{"formula": "Y2CdCu3", "sg": "#99", "xc": "LDA", "remark": "doubtful: it includes the strain energy of another functional's geometry", "formation energy from the elements [eV/atom]": -0.16}
{"formula": "LiAgSe", "sg": "Cmme", "xc": "MACE-MPA-0 (machine-learned potential)", "formation energy from the elements [eV/atom]": -0.67}
{"formula": "Ta2CrIr", "sg": "#123", "xc": "SevenNet-0 (machine-learned potential)", "formation energy from the elements [eV/atom]": -0.43}
{"formula": "Rb2MgZn2Se4", "sg": "C2/m", "xc": "r2SCAN-L", "formation energy from the elements [eV/atom]": -1.14}
{"formula": "CaCu2GaGe", "sg": "I4mm", "xc": "LDA", "formation energy from the elements [eV/atom]": -0.38}
{"formula": "PtPd3", "sg": "#139", "xc": "HSE06", "remark": "doubtful: it includes the strain energy of another functional's geometry", "formation energy from the elements [eV/atom]": -0.01}
{"formula": "Cu2HgO3", "sg": "#166", "xc": "SevenNet-0 (machine-learned potential)", "formation energy from the elements [eV/atom]": -0.39}
{"formula": "KCuS", "sg": "#63", "xc": "r2SCAN", "formation energy from the elements [eV/atom]": -0.86}